## Co3CuTaV (R3m)
PBEsol+DMFT results
largest lasting moment of a d shell in the paramagnet: 0.781 μB
largest instantaneous moment of a d shell: 2.096 μB
mass enhancement of the quasiparticles: 1.560

## Ca2In3MnS8 (R-3m)
PBEsol+DMFT results
largest lasting moment of a d shell in the paramagnet: 4.106 μB
largest instantaneous moment of a d shell: 4.210 μB

## Co2MnNiPt4 (P2/m)
PBEsol+DMFT results
largest lasting moment of a d shell in the paramagnet: 3.670 μB
largest instantaneous moment of a d shell: 3.820 μB

## VS (Pnma), -2.4% biaxial strain in the (010) plane
PBEsol+DMFT results
largest lasting moment of a d shell in the paramagnet: 0.395 μB
largest instantaneous moment of a d shell: 1.873 μB
mass enhancement of the quasiparticles: 1.447

## Cr3Pt7 (C2/m)
PBEsol+DMFT results
largest lasting moment of a d shell in the paramagnet: 3.593 μB
largest instantaneous moment of a d shell: 3.820 μB

## Ti2Ag (I4/mmm), +1.5% uniaxial strain along [100]
PBEsol+DMFT results
largest lasting moment of a d shell in the paramagnet: 0.103 μB
largest instantaneous moment of a d shell: 1.681 μB
mass enhancement of the quasiparticles: 1.172

## Au3Mn2Ni (Cmmm)
PBEsol+DMFT results
largest lasting moment of a d shell in the paramagnet: 3.799 μB
largest instantaneous moment of a d shell: 3.895 μB

## nickel monosilicide (Pmmn)
PBEsol+DMFT results
largest lasting moment of a d shell in the paramagnet: 0.000 μB
largest instantaneous moment of a d shell: 0.968 μB
mass enhancement of the quasiparticles: 1.113

## CoSe2 (C2/m)
PBEsol+DMFT results
largest lasting moment of a d shell in the paramagnet: 0.226 μB
largest instantaneous moment of a d shell: 1.397 μB
mass enhancement of the quasiparticles: 1.354

## GeSe3Ti (R-3)
PBEsol+DMFT results
largest lasting moment of a d shell in the paramagnet: 0.440 μB
largest instantaneous moment of a d shell: 1.552 μB
mass enhancement of the quasiparticles: 1.479

## NiWO4 (P2/c), +3% uniaxial strain along [010]
PBEsol+DMFT results
largest lasting moment of a d shell in the paramagnet: 1.857 μB
largest instantaneous moment of a d shell: 1.900 μB

## Fe3MnNi12 (P4/mmm), uniaxial strain ε = -0.5% along [110]
PBEsol+DMFT results
largest lasting moment of a d shell in the paramagnet: 3.420 μB
largest instantaneous moment of a d shell: 3.605 μB

## FeSi2 (Fm-3m)
PBEsol+DMFT results
largest lasting moment of a d shell in the paramagnet: 0.306 μB
largest instantaneous moment of a d shell: 1.601 μB
mass enhancement of the quasiparticles: 1.349

## As2GaNi7 (I4/mmm)
PBEsol+DMFT results
largest lasting moment of a d shell in the paramagnet: 0.075 μB
largest instantaneous moment of a d shell: 0.996 μB
mass enhancement of the quasiparticles: 1.383

## ordered CrBr3.5Cl0.5 (Cm), lattice parameters set to Mo2Br7Cl values
PBEsol+DMFT results
largest lasting moment of a d shell in the paramagnet: 3.034 μB
largest instantaneous moment of a d shell: 3.260 μB

## TaV2 (Cmmm), uniaxial strain ε = +0.8% along [100]
PBEsol+DMFT results
largest lasting moment of a d shell in the paramagnet: 0.437 μB
largest instantaneous moment of a d shell: 1.927 μB
mass enhancement of the quasiparticles: 1.313

## LiCa2RuO6 (I4/m)
PBEsol+DMFT results
largest lasting moment of a d shell in the paramagnet: 0.520 μB
largest instantaneous moment of a d shell: 1.750 μB
mass enhancement of the quasiparticles: 1.341

## Co7Mo3NbW2 (R3m), -2.4% biaxial strain parallel to (0001)
PBEsol+DMFT results
largest lasting moment of a d shell in the paramagnet: 0.396 μB
largest instantaneous moment of a d shell: 1.782 μB
mass enhancement of the quasiparticles: 1.372

## B4MoNb2Zr (R-3m)
PBEsol+DMFT results
largest lasting moment of a d shell in the paramagnet: 0.044 μB
largest instantaneous moment of a d shell: 1.703 μB
mass enhancement of the quasiparticles: 1.045

## CoNi9Pt2 (P4/mmm)
PBEsol+DMFT results
largest lasting moment of a d shell in the paramagnet: 1.464 μB
largest instantaneous moment of a d shell: 1.818 μB
mass enhancement of the quasiparticles: 2.472

## Cu2V (Cmcm), lattice parameters set to VAu2 values
PBEsol+DMFT results
largest lasting moment of a d shell in the paramagnet: 3.023 μB
largest instantaneous moment of a d shell: 3.285 μB

## Fe3Al5 (P4/mmm)
PBEsol+DMFT results
largest lasting moment of a d shell in the paramagnet: 0.274 μB
largest instantaneous moment of a d shell: 1.632 μB
mass enhancement of the quasiparticles: 1.403

## B4CrMgMn2 (Pmmm)
PBEsol+DMFT results
largest lasting moment of a d shell in the paramagnet: 0.430 μB
largest instantaneous moment of a d shell: 1.926 μB
mass enhancement of the quasiparticles: 1.449

## Ag3Ni2 (I4/mmm)
PBEsol+DMFT results
largest lasting moment of a d shell in the paramagnet: 0.370 μB
largest instantaneous moment of a d shell: 1.019 μB
mass enhancement of the quasiparticles: 2.410